Simulation summary

Formula & Symmetry & Method & Remark & Ta$_3$MnRu$_2$–Mo$_3$MnRu$_2$ mixing energy (P4/mmm endmembers as reference) [meV atom⁻¹] \\
\hline
Ta$_2$MoMnRu$_2$ & I4mm & HISS & doubtful: it includes the strain energy of another functional's geometry & 120.8 \\